{"compound": "Li4Ni3GaGe2", "space_group": "R3m", "system": "compare: mixture", "method": "PBEsol against the same mixture", "E(compound) − E(competing-phase mixture) in PBEsol [meV atom⁻¹]": 23}
{"compound": "IrCu2O3", "space_group": "C2/m", "system": "compare: mixture", "method": "PBEsol against the same mixture", "E(compound) − E(competing-phase mixture) in PBEsol [meV atom⁻¹]": 122}
{"compound": "MoW4C5", "space_group": "P-6m2", "system": "compare: mixture", "method": "PBEsol against the same mixture", "E(compound) − E(competing-phase mixture) in PBEsol [meV atom⁻¹]": 1}
{"compound": "AlNiCe", "space_group": "P-62m", "system": "compare: mixture", "method": "PBEsol against the same mixture", "E(compound) − E(competing-phase mixture) in PBEsol [meV atom⁻¹]": -54}
{"compound": "SrCaF4", "space_group": "P4/mmm", "system": "compare: mixture", "method": "PBEsol against the same mixture", "E(compound) − E(competing-phase mixture) in PBEsol [meV atom⁻¹]": 15}
{"compound": "Fe2BaNaO6", "space_group": "P4/mmm", "system": "compare: mixture", "method": "PBEsol against the same mixture", "E(compound) − E(competing-phase mixture) in PBEsol [meV atom⁻¹]": 138}